Formula  Symmetry  Case  Method  Result
rock-salt ScS  Fm-3m  uniaxial strain ∥ [001]: -1.5%  SOGGA  DOS within ~0.2 eV of EF 0.483 states/eV per atom; mean magnitude of the group velocity on the Fermi surface 7.791 10⁵ m/s; E_strain 3.832 meV atom⁻¹; uniaxial stress σ (positive in tension) -4.743 GPa
La2PSe  P4/mmm  -  DFT-LDA  DOS within ~0.2 eV of EF 0.330 states/eV per atom; mean magnitude of the group velocity on the Fermi surface 7.743 10⁵ m/s; modulus of rigidity (Hill average) 47.44 GPa; Young's modulus (Voigt–Reuss–Hill average) 120.1 GPa; C11 144.0 GPa; C12 86.73 GPa